First-principles data

According to RPBE on r²SCAN+rVV10 geometries, an orthorhombic (Pca2_1) Hf0.5Zr0.5O2(001) ferroelectric capacitor with Mo(110) electrodes at zero bias (8 cation planes thick, ordered alloy, bcc Mo strained to fit the film, abrupt single-domain model, polarization counted from cubic fluorite, with 1 O added for each outermost cation at its top interface) (remark: not checked against measurements; such voltages were far off in lab checks, mostly with the wrong sign) has a built-in potential Vbi (n-type Schottky barrier at the top electrode minus that at the bottom, at D = 0) of 0.19 V.
At the rev-vdW-DF2 level, the band of the bend of OH bonded to two Al (the 3rd highest in wavenumber of 3 such; 2 modes per cell) at the reacting site after the step Ru(dmbd)(CO)3 → Ru(dmbd)(CO)2* + CO (dmbd = 2,3-dimethylbutadiene) on hydroxylated α-Al2O3(0001), with 15.3 bridging OH per nm² (1.4 nm² cell) (remark: not checked against measurements; the product may have lower forms; less sure, as it couples to atoms that were held) shows an IIR per cell (E ⊥ surface) of 22 km/mol.
At the PW6B95-D3(BJ)//ωB97X-D3(BJ) level, the gas-phase abstraction pathway from SiCl(CH3)3 + OH to SiCl(CH2)(CH3)2 + H2O shows a reaction enthalpy ΔHr (298 K) of -62.8 kJ/mol.
At the rev-vdW-DF2 on r²SCAN+rVV10 geometries level, the reaction Si-H + HCl → Si-Cl + H2 of one molecule with one Si-H bond in hydrogenated amorphous silicon carbonitride (SiCN:H) with 21% H (modelled as Si46N32C26H28) (at one 1.49 Å bond picked for a low transition state, with the attacked Si bonded to 1 H and 3 C, and the leaving H to 1 Si) (remark: not checked against measurements; the glass is a bond-switching model; this glass's gap and easiest reactions may be those of defects) shows an energy of the pre-reaction complex relative to the gas-phase molecule and the bare glass of -0.20 eV.